rVV10 predicts that C2Cl4N3As (#63) has an electron effective mass of 1.49 electron masses.

rev-vdW-DF2 predicts that As4S2TeSeCl4 (#8) (remark: doubtful: it relaxed to a cell whose proportions differ from the given one's by over 8%) has an electron effective mass of 0.58 electron masses.